DFT results

compound	functional	interatomic distance from scandium to the silicon atom of the leaving ligand in the reactant [Å]	total Wiberg-Mayer bond order to the leaving ligand	relaxed force constant (1/compliance constant) of the scissile bond [N/m]	total Bader charge of the departing ligand in the reactant complex [e]	bond snapping energy (electronic, unrelaxed fragments) [kJ mol⁻¹]
gas-phase reaction Sc(SiH3)3 → Sc(SiH3)2 + SiH3	PBE0-D3(BJ)	2.722	0.83	94	-0.56	221